DFT results

crystal  symmetry  theory  result
FrH2Cl  Pmmn, No. 59  r2SCAN+rVV10  shortest H–H distance 0.75 angstrom; H–Cl nearest-neighbor distance 2.85 angstrom; Fr–H nearest-neighbor distance 3.17 angstrom
NiPbLi4O6  C2, No. 5  r2SCAN+U  Ni–O nearest-neighbor distance 1.88 angstrom; Li–O nearest-neighbor distance 1.94 angstrom; Pb–O nearest-neighbor distance 2.16 angstrom
AmAgCsTe3  Cmcm, No. 63  r2SCAN+rVV10  Ag–Te nearest-neighbor distance 2.76 angstrom; Am–Te nearest-neighbor distance 3.07 angstrom; Cs–Te nearest-neighbor distance 3.79 angstrom
SnAg3  Cmcm, No. 63  r²SCAN  shortest Ag–Ag distance 2.94 angstrom; Ag–Sn nearest-neighbor distance 2.97 angstrom
Ir2CaK3O9  P6_3/mmc, No. 194  r²SCAN  Ir–O nearest-neighbor distance 1.84 angstrom; Ca–O nearest-neighbor distance 2.27 angstrom; K–O nearest-neighbor distance 2.87 angstrom
As2TeSe2  R-3m  r2SCAN+rVV10  As–Se nearest-neighbor distance 2.65 angstrom; As–Te nearest-neighbor distance 2.95 angstrom
Nb6GeSb  Pm-3, No. 200  r²SCAN  shortest Nb–Nb distance 2.58 angstrom; Nb–Ge nearest-neighbor distance 2.91 angstrom; Nb–Sb nearest-neighbor distance 2.92 angstrom
VTe4Br  C2/c, No. 15  r2SCAN+rVV10  V–Te nearest-neighbor distance 2.75 angstrom; shortest Te–Te distance 2.76 angstrom; Te–Br nearest-neighbor distance 3.03 angstrom